First-principles data

Calculations on the (C_{Si}–F_{C}) defect complex in 4H-SiC [P6_3mc] (4H polytype, charge 0, spin 1/2, on the hexagonal site of Si and the quasi-cubic site of C, about Cs symmetry, nucleus: C with 1 C at 1.57 Å and 3 Si at 1.90 to 1.95 Å, 1.57 Å from the atom with the most spin, mean of 2 alike) with DFT-HSE06 yield an isotropic ¹³C hyperfine coupling a of -19.1 MHz, an axial ¹³C hyperfine coupling b (A∥ = a + 2b) of 1.82 MHz, a net spin on the atom (in its Voronoi cell) of 0.015 electrons, a net s spin on the atom (in its PAW sphere) of -0.003 electrons and a net p spin on the atom (in its PAW sphere) of -0.008 electrons.
Calculations on the point defect S_{C} in cubic diamond (C) (charge -1, spin 1/2, about C2v symmetry, nucleus: C with 4 C at 1.53 to 1.58 Å, 2.67 Å from the atom with the most spin, mean of 2 alike) with DD-PBE0 on HSE06 geometries (remark: probably depends on the cell's size) yield an isotropic ¹³C hyperfine coupling a of 73.0 MHz, an axial ¹³C hyperfine coupling b (A∥ = a + 2b) of 0.55 MHz and a net spin on the atom (in its Voronoi cell) of 0.015 electrons.